Calculated properties

Nb3CoC4 in Pm-3m was studied in PBEsol+SOC, where its computed band-gap energy equals 0.0 eV.